According to DFT-HSE06, AgSbF6 (silver hexafluoroantimonate) (R-3) (at 3 GPa) has a calculated energy gap of 3.96 eV.

According to r2SCAN+D3(BJ), InAl3P3As (P3m1) has a calculated energy gap of 1.76 eV.

According to ωB97X, ordered Sr0.5Ca0.5I2 (Cmmm) has a calculated energy gap of 8.94 eV.

In experiments on unstrained MgSiN2 (Pna21), the band gap is 5.6 eV (X-ray emission and absorption). At the PBEsol0 level, chalcopyrite magnesium silicon nitride (+4.5% uniaxial strain along [110], other dimensions held) shows a calculated energy gap of 5.34 eV.

At the DD-RSH-CAM+SOC level, NaLi3Cl2I2 (C2) shows a calculated energy gap of 6.71 eV.

According to DFT-HSE06, Cd4PbS3Te2 (R3m) (on the lattice of Cd4HgS3Te2) has a calculated energy gap of 1.16 eV.

According to DFT-r2SCAN, Ti3Pt2Al (P4/mmm) has a calculated energy gap of 0.00 eV.

At the r2SCAN+SOC level, Ba2Mn2FeCoP4 (C222) (at 3 GPa) shows a calculated energy gap of 0.00 eV.